Formula, Space group, System, Functional, Remark, Result
Ti3VC2Si2, Pm, -, DFT (r2SCAN), "doubtful: the average over energy may be far from the value at the Fermi level itself, and can even change the other way", D(E) averaged from about 0.2 eV below to about 0.2 eV above EF 0.543 states/eV per atom
BaPtIn3, "I4mm, no. 107", -, DFT (r2SCAN), -, D(E) averaged from about 0.2 eV below to about 0.2 eV above EF 0.470 states/eV per atom
La2ZnSi, Amm2, on the lattice of La2AlSi, BEEF-vdW, -, D(E) averaged from about 0.2 eV below to about 0.2 eV above EF 0.996 states/eV per atom; avg. Fermi velocity vF 2.131 10⁵ m/s
LaNi3Cu2, "P6/mmm, no. 191", (0001) in-plane biaxial strain of -2.4%, MS-B86bl, -, D(E) averaged from about 0.2 eV below to about 0.2 eV above EF 0.590 states/eV per atom
NbTiC2, Pmmn, -, DFT (r2SCAN), -, D(E) averaged from about 0.2 eV below to about 0.2 eV above EF 0.298 states/eV per atom
BaLaTe2, R-3m, -, DFT (LDA), -, D(E) averaged from about 0.2 eV below to about 0.2 eV above EF 0.482 states/eV per atom; avg. Fermi velocity vF 5.476 10⁵ m/s
NbTaS3Te, P3m1, -, MS-B86bl, -, D(E) averaged from about 0.2 eV below to about 0.2 eV above EF 0.955 states/eV per atom
EuFeGe3, I4mm, -, DFT (PBEsol), -, D(E) averaged from about 0.2 eV below to about 0.2 eV above EF 1.329 states/eV per atom; spin polarization around the Fermi energy 59.86 %; GH 46.01 GPa; Young's modulus (Voigt–Reuss–Hill average) 119.3 GPa; elastic constant C11 156.5 GPa; elastic constant C12 66.52 GPa
Ti2GeC, "R3m, no. 160", -, HSE12s, -, D(E) averaged from about 0.2 eV below to about 0.2 eV above EF 0.329 states/eV per atom; avg. Fermi velocity vF 6.151 10⁵ m/s
FeGa, Cmcm, -, WC, not the ground state, D(E) averaged from about 0.2 eV below to about 0.2 eV above EF 0.871 states/eV per atom; avg. Fermi velocity vF 2.783 10⁵ m/s; spin polarization around the Fermi energy -51.81 %; largest single-site spin moment (m_max) 2.014 Bohr magnetons
Ti3Ir2AuGa2Al, "Amm2, no. 38", -, DFT (r2SCAN), -, D(E) averaged from about 0.2 eV below to about 0.2 eV above EF 0.416 states/eV per atom
ScV2Ga4, "I4/mmm, no. 139", -, DFT (PBEsol), -, D(E) averaged from about 0.2 eV below to about 0.2 eV above EF 0.521 states/eV per atom
ScHfZnGa, "P4mm, no. 99", -, DFT (PBEsol), -, D(E) averaged from about 0.2 eV below to about 0.2 eV above EF 0.355 states/eV per atom; avg. Fermi velocity vF 2.749 10⁵ m/s; GH 42.52 GPa; Young's modulus (Voigt–Reuss–Hill average) 112.3 GPa; elastic constant C11 126.5 GPa; elastic constant C12 92.45 GPa
hcp Ti, -, -0.5% uniaxial deformation along [11-20], DFT (PBEsol), -, D(E) averaged from about 0.2 eV below to about 0.2 eV above EF 1.129 states/eV per atom; avg. Fermi velocity vF 2.695 10⁵ m/s; strain-induced change in total energy 0.202 meV/atom; uniaxial stress σ (positive in tension) -0.710 GPa
Pd2RhIn3, "P-3m1, no. 164", -, HSE12s, -, D(E) averaged from about 0.2 eV below to about 0.2 eV above EF 0.410 states/eV per atom; GH 31.91 GPa; Young's modulus (Voigt–Reuss–Hill average) 89.14 GPa; elastic constant C11 211.3 GPa; elastic constant C12 111.6 GPa; elastic constant C13 106.9 GPa
LaYCo2Ge2Si4, "Amm2, no. 38", -, DFT (PBEsol), -, D(E) averaged from about 0.2 eV below to about 0.2 eV above EF 0.327 states/eV per atom; GH 70.45 GPa; Young's modulus (Voigt–Reuss–Hill average) 177.4 GPa; Hill-averaged Poisson ratio 0.259; longitudinal wave velocity of the polycrystalline aggregate 5.954 km s⁻¹; polycrystalline shear wave velocity 3.394 km s⁻¹